First-principles data

| Crystal | Symmetry | experiment | Method | Remark | Energy of formation [eV per atom] |
|---|---|---|---|---|---|
| intermetallic CrPdNi2 | F222 | - | MACE-MPA-0 (machine-learned potential) | - | 0.0 |
| beryllium mercury sulfide (BeHg3S4) | P-43m | - | DFT (PBEsol) | - | -0.4 |
| intermetallic CrVCo4Al2 | R-3m | - | DFT (r2SCAN) | doubtful: it includes the strain energy of another functional's geometry | -0.4 |
| magnesium zinc selenide (MgZnSe2) | I-42d | - | DFT (r2SCAN) | - | -1.1 |
| InGa4As3Bi2 | R3m | - | SOGGA | doubtful: it includes the strain energy of another functional's geometry | -0.1 |
| PbWO4 | I41/amd | PbWO4 (I41/a): formation enthalpy -1122 kJ/mol (298 K) | vdW-DF2 | - | -2.3 |
| SrGeF6 | Fm-3m | - | SevenNet-0 (machine-learned potential) | - | -3.0 |
| MnFeIr2Co2Ga2 | P-4m2 | - | BEEF-vdW | - | -0.3 |
| scandium niobium antimonide (Sc2NbSb) | Ama2 | - | PET-OMAD-S (machine-learned potential) | - | -0.4 |
| intermetallic Ag2CuAl2 | I4mm | - | DFT (PBEsol) | - | -0.1 |
| A15 Cr3Ir | - | - | RPA@r2SCAN | - | -0.1 |
| magnesium tin hydride (MgSnH6) | R-3 | - | hybrid DFT (HSE06) | - | 0.2 |
| intermetallic Au6CdBi | Pmm2 | - | PET-MAD-S 1.6 (machine-learned potential) | - | 0.0 |
| manganese cobalt silicide (Mn3Co4Si) | I4/mmm | - | r2SCAN+rVV10 | - | -0.3 |
| K2CdSiTe4 | I-42m | - | MS1 | doubtful: it includes the strain energy of another functional's geometry | -0.6 |
| ZrTeSe | P-3m1 | - | MACE-MPA-0 (machine-learned potential) | doubtful: it includes the strain energy of another functional's geometry | -1.1 |